At the transition-state theory on rev-vdW-DF2//r²SCAN+rVV10 level, the reaction H2O → OH* + H* (dissociative adsorption) on bare wurtzite ZnO(10-10) (A_cell = 1.34 nm²) (remark: r2SCAN+rVV10 missed its lab check on barriers; a higher saddle may lie on the way; a lower path may exist) shows a log10 of the rate constant of crossing the barrier in s⁻¹ (from the adsorbed state, 100 °C) of 6.9, a log10 of the rate constant of crossing the barrier in s⁻¹ (from the adsorbed state, 200 °C) of 8.3, a log10 of the rate constant of crossing the barrier in s⁻¹ (from the adsorbed state, 300 °C) of 9.2 and a log10 of the rate constant of crossing the barrier in s⁻¹ (from the adsorbed state, 400 °C) of 9.8.
At the transition-state theory on r²SCAN+rVV10 level, the etch step (*Ge)(*GeH)(*Si)Si(OH) + HF(g) + H2O(g) → (*GeH)(*Si)SiF(OH) + *GeH + H2O(g) (HF breaking the Si-Ge back bond, with H2O as the proton's relay) on Si0.5Ge0.5(100), with OH on each dimer's Si and H on its Ge, on alternate sides of the row (at the Si that starts bonded to O at 1.66, Si at 2.36, Ge at 2.39 and Ge at 2.47 Å, whose 2.39 Å bond breaks, 1.22 nm² cell) (remark: this method missed its lab check on barriers; one random arrangement of the alloy) shows a log10 of the rate constant of crossing the barrier in s⁻¹ (from the adsorbed state, 25 °C) of -16.9, a log10 of the rate constant of crossing the barrier in s⁻¹ (from the adsorbed state, 250 °C) of -4.4 and a log10 of the rate constant of crossing the barrier in s⁻¹ (from the adsorbed state, 600 °C) of 2.2.
According to transition-state theory on r²SCAN+rVV10, the reaction O-SiHMe2* + O3 → O-SiHMe(OOOMe)* (oxidant's insertion; following O-H* + SiH2Me2 → O-SiHMe2* + H2; the grafted Si is bonded to one O of the surface) on α-cristobalite SiO2(101) surface with a single-silanol density of 4.9 nm⁻² (in-plane supercell area 1.63 nm²) (remark: not checked against measurements; a lower path may exist; a spin crossing wasn't calculated; one determinant describes ozone poorly; other bonds change too) has a log10 of the rate constant of crossing the barrier in s⁻¹ (from the adsorbed state, 300 °C) of 4.5 and a log10 of the rate constant of crossing the barrier in s⁻¹ (from the adsorbed state, 400 °C) of 5.5.
According to transition-state theory on r²SCAN+rVV10, the etch step (*N)2(*NH)GeF + HF(g) + H2O(g) → (*N)2GeF2···*NH2 + H2O(g) (HF adding across the Ge-N back bond (to *NH), with H2O as the proton's relay; Ge in place of the reacting Si atom) on β-Si3N4(0001) with 6.0 NH2 and 6.0 NH per nm² (1.50 nm² cell) (remark: this method missed its lab check on barriers; a proton is already shared or passed in the adsorbed state) has a log10 of the rate constant of crossing the barrier in s⁻¹ (from the adsorbed state, 25 °C) of -5.0, a log10 of the rate constant of crossing the barrier in s⁻¹ (from the adsorbed state, 250 °C) of 2.2 and a log10 of the rate constant of crossing the barrier in s⁻¹ (from the adsorbed state, 600 °C) of 6.1.
At the transition-state theory on RPBE//r²SCAN+rVV10 level, the etch step (*Ge)2(*GeH)Ge(OH) + HF(g) + HF(g) → (*Ge)2GeF(OH) + *GeH2 + HF(g) (HF breaking the Ge-Ge dimer bond, with a second HF as the proton's relay) on OH/H-terminated Ge(100)-(2×1) (one of each per dimer, all OH on one side of the row) (at the Ge that loses its 2.51 Å bond, starting from O at 1.80 Å and Ge at 2.44, 2.45, 2.51 Å, 1.28 nm² surface cell) (remark: r2SCAN+rVV10 missed its lab check on barriers; the relay never takes the proton) shows a log10 of the rate constant of crossing the barrier in s⁻¹ (from the adsorbed state, 25 °C) of -13.6, a log10 of the rate constant of crossing the barrier in s⁻¹ (from the adsorbed state, 250 °C) of -1.8 and a log10 of the rate constant of crossing the barrier in s⁻¹ (from the adsorbed state, 600 °C) of 4.6.
At the transition-state theory on rev-vdW-DF2//r²SCAN+rVV10 level, the etch step (*Si)SiCl3 + Cl(g) → *Si• + SiCl4(g) (Cl• breaking the last Si-Si back bond; once the site has reacted with 2 HCl) on Si(100)-(2×1), with one H on each dimer atom (1.18 nm² cell) (remark: r2SCAN+rVV10 missed its lab check on barriers; a barrierless path may exist; semilocal DFT tends to lower or remove radicals' barriers; the path was followed in a higher electronic state) shows a log10 of the rate constant of crossing the barrier in s⁻¹ (from the adsorbed state, 25 °C) of 9.4, a log10 of the rate constant of crossing the barrier in s⁻¹ (from the adsorbed state, 250 °C) of 10.6 and a log10 of the rate constant of crossing the barrier in s⁻¹ (from the adsorbed state, 600 °C) of 11.3.
At the transition-state theory on rev-vdW-DF2//r²SCAN+rVV10 level, the reaction O-Sn(tBu)(NMe2)2* + H2O → O-Sn(tBu)(NMe2)(OH)* + HNMe2 (co-reactant's ligand exchange; following O-H* + Sn(tBu)(NMe2)3 → O-Sn(tBu)(NMe2)2* + HNMe2; the grafted Sn is bonded to one O of the surface) on hydroxylated rutile SnO2(110) with 4.7 terminal OH and 4.7 bridging OH per nm² (in-plane supercell area 1.29 nm²) (remark: r2SCAN+rVV10 missed its lab check on barriers; a lower path may exist; sensitive to the slab's thickness) shows a log10 of the rate constant of crossing the barrier in s⁻¹ (from the adsorbed state, 300 °C) of 10.6 and a log10 of the rate constant of crossing the barrier in s⁻¹ (from the adsorbed state, 400 °C) of 11.1.
According to transition-state theory on rev-vdW-DF2//r²SCAN+rVV10, the reaction AlMe2* → AlMe* + Me* (further dissociation; following AlMe3 → AlMe2* + Me*; the grafted Al is bonded to two O of the surface) on bare monoclinic HfO2(-111) (A_cell = 1.31 nm²) (remark: not checked against measurements) has a log10 of the rate constant of crossing the barrier in s⁻¹ (100 °C) of 1.1, a log10 of the rate constant of crossing the barrier in s⁻¹ (200 °C) of 3.5, a log10 of the rate constant of crossing the barrier in s⁻¹ (300 °C) of 5.0 and a log10 of the rate constant of crossing the barrier in s⁻¹ (400 °C) of 6.1.
At the transition-state theory on HSE06-D3(BJ)//r²SCAN+rVV10 level, the reaction O-H* + VOCl3 → O-VOCl2* + HCl (first ligand exchange) on (0001)-oriented α-Al2O3 with a hydroxylated surface, 15.3 bridge-bonded OH per nm² (in-plane supercell area 1.37 nm²) (remark: r2SCAN+rVV10 missed its lab check on barriers; a higher saddle may lie on the way; the products lie above the transition state; the saddle covers only a later part of the step) shows a log10 of the rate constant of crossing the barrier in s⁻¹ (from the start of the path, 100 °C) of 9.4, a log10 of the rate constant of crossing the barrier in s⁻¹ (from the start of the path, 200 °C) of 10.2, a log10 of the rate constant of crossing the barrier in s⁻¹ (from the start of the path, 300 °C) of 10.6 and a log10 of the rate constant of crossing the barrier in s⁻¹ (from the start of the path, 400 °C) of 11.0.
At the transition-state theory on RPBE//r²SCAN+rVV10 level, the ligand transfer F* + AlCl(CH3)2 → Cl* + AlF(CH3)2, which hands Cl to the added Zn atom (originally bonded to 5 F) on ZnF2(110) with a single extra ZnF2 formula unit (1.65 nm² slab cell) (remark: r2SCAN+rVV10 missed its lab check on barriers; a higher saddle may lie on the way; the products lie above the transition state) shows a log10 of the rate constant of crossing the barrier in s⁻¹ (from the adsorbed state, 150 °C) of 12.0.
At the transition-state theory on r²SCAN+rVV10 level, the etch step *Ta + *F → TaF(g) (the Ta is an adatom, and takes F from the terrace) on Ta(110) with 0.8 F per nm² on its terrace (1.23 nm² cell) (remark: not checked against measurements; a higher saddle may lie on the way; the products lie above the transition state) shows a log10 of the rate constant of crossing the barrier in s⁻¹ (25 °C) of -0.1, a log10 of the rate constant of crossing the barrier in s⁻¹ (250 °C) of 5.6 and a log10 of the rate constant of crossing the barrier in s⁻¹ (600 °C) of 8.6.
According to transition-state theory on r²SCAN+rVV10, the ligand transfer F* + AlCl(CH3)2 → CH3* + AlFCl(CH3), which hands CH3 to a top Mg atom (originally bonded to 5 F) on (110) surface of MgF2 (1.58 nm² slab cell) (remark: this method missed its lab check on barriers; a higher saddle may lie on the way; a lower path may exist; the barrier may be largely the molecule's release from another site; the products lie above the transition state; the saddle may be that of another motion) has a log10 of the rate constant of crossing the barrier in s⁻¹ (from the adsorbed state, 150 °C) of -6.2, a log10 of the rate constant of crossing the barrier in s⁻¹ (from the adsorbed state, 250 °C) of -2.7 and a log10 of the rate constant of crossing the barrier in s⁻¹ (from the adsorbed state, 350 °C) of -0.3.